Calculated properties

Formula  Symmetry  System  Theory  Result  experimental value
Sb2SO6  C2/c  -  r2SCAN  cell parameter a 13.25 Å; D_calc 4.809 g/cm3; average nearest-neighbor distance ⟨dNN⟩ 1.703 Å; conventional unit cell angle β 112.1 °; distance from antimony to the closest atom in its first coordination shell 1.982 Å; longest Sb–neighbour distance in the first coordination sphere 2.154 Å  Sb2SO6 (phase not stated): density = 4.89 g/cm³ (298 K)
HfTiRuPtSb₂  Cc, #9  uniaxial [010] strain of +0.8%  r2SCAN  cell parameter a 8.805 Å; unit-cell parameter b 8.893 Å; c 7.597 Å; D_calc 10.47 g/cm3; average nearest-neighbor distance ⟨dNN⟩ 2.662 Å; distance from titanium to the closest atom in its first coordination shell 2.635 Å  -